{"compound": "Sr3O2(PO4)", "space_group": "Cmc21, #36", "method": "r²SCAN", "electron DOS mass mde [m0]": 9.8, "effective density of states in the conduction band at 300 K [cm^-3]": 7.7e+20, "energy separation to the next conduction band of the same spin [eV]": 0.00, "hole mass [m0]": 3.0, "hole DOS effective mass [m0]": 7.8, "hole effective density of states (Nv) at 300 K [cm^-3]": 5.4e+20}
{"compound": "C6H18Mn2O16", "space_group": "P-1, #2", "method": "r²SCAN+U+rVV10", "electron DOS mass mde [m0]": 9.6, "effective density of states in the conduction band at 300 K [cm^-3]": 7.4e+20, "energy separation to the next conduction band of the same spin [eV]": 0.23, "ΔE from CBM to opposite-spin CBM [eV]": 0.00, "hole mass [m0]": 13, "hole DOS effective mass [m0]": 7.5}